Computed values

r2SCAN+rVV10 predicts that CsCuZrSeS2 (space group Cmcm) has an average QTAIM atomic volume of Cs of 35.4 Å³, an average QTAIM atomic volume of Cu of 13.1 Å³, an average QTAIM atomic volume of Zr of 12.8 Å³, an average QTAIM atomic volume of Se of 28.2 Å³ and an average QTAIM atomic volume of S of 29.9 Å³.
r2SCAN gives VGa12Al6 (space group R-3) an average QTAIM atomic volume of V of 12.7 Å³, an average QTAIM atomic volume of Ga of 19.7 Å³ and an average QTAIM atomic volume of Al of 13.9 Å³.